Simulation summary

formula; symmetry; system; method; remark; result
HfZrO4; Pc, No. 7; Y_Zr–F_O complex, polar orthorhombic phase, Hf and Zr in alternate (001) planes, charge -1, spin 1/2, on the O site with 1 Hf and 2 Zr at a mean 2.11 Å, about C1 symmetry, nucleus: Y with 7 O at 2.14 to 3.05 Å and 1 F at 2.34 Å, part of the defect, 4.01 Å from the atom with the most spin; DD-PBE0 on HSE06 geometries; this charge is never the stable one; net unpaired spin inside the atomic Voronoi polyhedron 0.001 electrons
rutile TiO2; -; Ir_Ti, charge +2, spin 3/2, about D2h symmetry, nucleus: Ti with 6 O at 1.86 to 2.06 Å, 3.06 Å from the atom with the most spin, mean of 2 alike; HSE06; -; "net unpaired spin inside the atomic Voronoi polyhedron -0.002 electrons; l = 0 projected spin population in the atom's PAW sphere 0.002 electrons; p-orbital spin population in the atom's PAW sphere 0.004 electrons; d contribution to the site's PAW-sphere spin magnetisation -0.007 electrons"
C-type Y2O3; -; Zr_Y–Si_Y complex, charge +1, spin 1/2, on the Y site with 6 O at a mean 2.28 Å and the Y site with 6 O at a mean 2.28 Å, about C1 symmetry, nucleus: Zr with 6 O at 2.05 to 2.76 Å, part of the defect and with the most spin; DD-PBE0 on HSE06 geometries; this charge is never the stable one; net unpaired spin inside the atomic Voronoi polyhedron 0.454 electrons
HfO2; Pca2_1, No. 29; H_i–Ta_Hf complex, charge -1, spin 1/2, about C1 symmetry, nucleus: Hf with 7 O at 2.04 to 2.25 Å, 3.4 Å from the atom with the most spin; PBEsol on HSE06 geometries; the electron may be partly the host's own; net unpaired spin inside the atomic Voronoi polyhedron 0.013 electrons
wurtzite AlN; P6_3mc, No. 186; Ru_Al, charge -1, spin 1, about C3v symmetry, nucleus: Al with 4 N at 1.85 to 1.92 Å, 2.92 Å from the atom with the most spin, mean of 3 alike; PBEsol on HSE06 geometries; the ground state is unsure; net unpaired spin inside the atomic Voronoi polyhedron 0.002 electrons
rutile GeO2; P42/mnm; Si on Ge's site next to a vacancy of Ge, charge -2, spin 1, about C1 symmetry, nucleus: Si with 6 O at 1.76 to 1.81 Å, part of the defect, 5.4 Å from the atom with the most spin; r²SCAN on HSE06 geometries; -; net unpaired spin inside the atomic Voronoi polyhedron -0.011 electrons
4H-SiC; -; Hg_Si, 4H polytype, charge -1, spin 1/2, on the hexagonal site of Si, about C1 symmetry, nucleus: Si with 4 C at 1.85 to 1.89 Å, 1.85 Å from the atom with the most spin; DD-PBE0 on HSE06 geometries; -; net unpaired spin inside the atomic Voronoi polyhedron 0.012 electrons
zinc-blende SiGe; F-43m; Hg on Si's site, an ordered alloy, charge +1, spin 3/2, about Td symmetry, nucleus: Si with 4 Ge at 2.40 Å, 6.8 Å from the atom with the most spin, mean of 12 alike, the higher in isotropic coupling's size of 2 such; DD-PBE0 on HSE06 geometries; "the ground state is unsure; probably depends on the cell's size; sensitive to the k-mesh"; net unpaired spin inside the atomic Voronoi polyhedron 0.003 electrons
rutile SnO2; P42/mnm; Cu on Sn's site, charge 0, spin 3/2, about C2v symmetry, nucleus: Sn with 6 O at 2.05 to 2.08 Å, 3.58 Å from the atom with the most spin, mean of 2 alike; HSE06; the ground state is unsure; "net unpaired spin inside the atomic Voronoi polyhedron 0.001 electrons; l = 0 projected spin population in the atom's PAW sphere -0.001 electrons; p-orbital spin population in the atom's PAW sphere 0.001 electrons; d contribution to the site's PAW-sphere spin magnetisation 0.003 electrons; f-projected spin magnetization within the atom's PAW sphere 0.001 electrons"
sinoite (Si2N2O); -; Cr_Si, charge -2, spin 2, about C1 symmetry, nucleus: Si with 1 O at 1.64 Å and 3 N at 1.65 to 1.74 Å, 2.97 Å from the atom with the most spin; r²SCAN on HSE06 geometries; -; net unpaired spin inside the atomic Voronoi polyhedron 0.017 electrons
sapphire (Al2O3); -; Y_Al–Cl_O complex, charge +2, spin 1/2, about C1 symmetry, nucleus: Y with 9 O at 2.07 to 3.01 Å and 1 Cl at 2.55 Å, part of the defect, 4.1 Å from the atom with the most spin; HSE06; -; "net unpaired spin inside the atomic Voronoi polyhedron 0.009 electrons; l = 0 projected spin population in the atom's PAW sphere 0.001 electrons; p-orbital spin population in the atom's PAW sphere 0.013 electrons; d contribution to the site's PAW-sphere spin magnetisation 0.011 electrons; f-projected spin magnetization within the atom's PAW sphere 0.003 electrons"
diamond cubic Si; Fd-3m, No. 227; Sn_Si–Se_Si complex, charge +1, spin 1/2, about C3v symmetry, nucleus: Si with 4 Si at 2.36 Å, 5.81 Å from the atom with the most spin, mean of 6 alike; HSE06; probably depends on the cell's size; "net unpaired spin inside the atomic Voronoi polyhedron 0.007 electrons; l = 0 projected spin population in the atom's PAW sphere 0.002 electrons; p-orbital spin population in the atom's PAW sphere 0.002 electrons"
C; Fd-3m; Pd on C's site, charge -1, spin 3/2, about Td symmetry, nucleus: Pd with 12 C at 1.87 to 2.58 Å, part of the defect and with the most spin; r²SCAN on HSE06 geometries; -; net unpaired spin inside the atomic Voronoi polyhedron 0.821 electrons
β-Si3N4; -; P_Si–Mg_Si complex, charge 0, spin 1/2, about C1 symmetry, nucleus: P with 4 N at 1.57 to 1.69 Å, part of the defect, 3.56 Å from the atom with the most spin; PBEsol on HSE06 geometries; -; net unpaired spin inside the atomic Voronoi polyhedron 0.001 electrons
monoclinic ZrO2; P2_1/c, No. 14; Pt_Zr, charge +1, spin 1/2, about C1 symmetry, nucleus: Zr with 7 O at 2.03 to 2.38 Å, 2.38 Å from the atom with the most spin; PBEsol on HSE06 geometries; -; net unpaired spin inside the atomic Voronoi polyhedron -0.004 electrons
cubic GaAs; -; Te_As–Ga_As complex, charge 0, spin 1/2, about Cs symmetry, nucleus: Ga with 1 Ga at 2.39 Å, 2 As at 2.44 Å and 1 Te at 2.77 Å, 2.39 Å from the atom with the most spin; DD-PBE0 on HSE06 geometries; -; net unpaired spin inside the atomic Voronoi polyhedron 0.042 electrons
wurtzite GaN; P63mc; Mn on Ga's site next to P on N's site, charge 0, spin 2, about C3v symmetry, nucleus: Ga with 4 N at 1.93 to 1.98 Å, 2.86 Å from the atom with the most spin, mean of 3 alike; PBEsol on HSE06 geometries; -; net unpaired spin inside the atomic Voronoi polyhedron 0.007 electrons
hexagonal La2O3; P-3m1; Sr on La's site next to Y on La's site, charge 0, spin 1/2, about C1 symmetry, nucleus: Y with 6 O at 2.21 to 2.47 Å, part of the defect, 2.42 Å from the atom with the most spin; PBEsol on HSE06 geometries; a lower, rearranged state exists; net unpaired spin inside the atomic Voronoi polyhedron -0.010 electrons
HfSiO4; I41/amd; F on O's site next to P on Si's site, charge +1, spin 1/2, about Cs symmetry, nucleus: Si with 4 O at 1.62 to 1.65 Å, 2.71 Å from the atom with the most spin; DD-PBE0 on HSE06 geometries; this charge is never the stable one; net unpaired spin inside the atomic Voronoi polyhedron 0.022 electrons
zinc-blende InP; F-43m; In on P's site, charge -1, spin 1/2, about Cs symmetry, nucleus: P with 4 In at 2.54 to 2.57 Å, 4.32 Å from the atom with the most spin; r²SCAN on HSE06 geometries; -; net unpaired spin inside the atomic Voronoi polyhedron 0.039 electrons
cubic GaP; -; Ti_Ga, charge -1, spin 1, about Td symmetry, nucleus: P with 4 Ga at 2.35 to 2.36 Å, 5.97 Å from the atom with the most spin, mean of 12 alike; DD-PBE0 on HSE06 geometries; -; net unpaired spin inside the atomic Voronoi polyhedron 0.004 electrons
ZrSiO4; I4_1/amd, No. 141; H_i–F_O complex, charge +1, spin 1/2, about C1 symmetry, nucleus: Si with 4 O at 1.60 to 1.73 Å, 3.11 Å from the atom with the most spin; PBEsol on HSE06 geometries; this charge is never the stable one; net unpaired spin inside the atomic Voronoi polyhedron 0.002 electrons
antiferrodistortive SrTiO3; -; Ir_Ti, charge 0, spin 1/2, about C1 symmetry, nucleus: Ir with 6 O at 1.95 to 2.01 Å, part of the defect and with the most spin; HSE06; some of the distortion may be the host's own; "net unpaired spin inside the atomic Voronoi polyhedron 0.646 electrons; l = 0 projected spin population in the atom's PAW sphere 0.037 electrons; p-orbital spin population in the atom's PAW sphere 0.004 electrons; d contribution to the site's PAW-sphere spin magnetisation 0.654 electrons"
Ge-I; -; Mn_i, at the measured lattice, charge +1, spin 2, about C3v symmetry, nucleus: Ge with 4 Ge at 2.45 to 2.53 Å and 1 Mn at 2.46 Å, 2.46 Å from the atom with the most spin; HSE06; -; "net unpaired spin inside the atomic Voronoi polyhedron 0.002 electrons; l = 0 projected spin population in the atom's PAW sphere -0.010 electrons; d contribution to the site's PAW-sphere spin magnetisation -0.004 electrons"